Computed values

When nitrogen-doped polar orthorhombic HfO2 (space group Pca2_1), N on 3.12% of anion sites, compensating V_O on 1.56% of O sites (epitaxial (001) film, in-plane biaxial strain of +2%, Hf32O61N2 supercell) is calculated with GGA-PBEsol (remark: not checked against measurements), the calculated VBM–CBM gap (counting any defect levels) is 3.2 eV.